DFT results

## Cr23C6 (space group Fm-3m)
r²SCAN results
mean Bader charge (Cr): 0.45 e
mean Bader charge (C): -1.73 e

## C20H12Cl2HgN2 (space group P2/c)
r2SCAN+rVV10 results
mean Bader charge (N): -1.31 e
mean Bader charge (H): 0.09 e
mean Bader charge (Hg): 0.89 e
mean Bader charge (C): 0.09 e
mean Bader charge (Cl): -0.55 e

## RhIr2Ga8 (space group C2/m)
r²SCAN results
mean Bader charge (Rh): -0.77 e
mean Bader charge (Ir): -1.26 e
mean Bader charge (Ga): 0.41 e

## Sr2Ni2Ag (space group Immm)
r²SCAN results
mean Bader charge (Sr): 1.24 e
mean Bader charge (Ni): -0.81 e
mean Bader charge (Ag): -0.86 e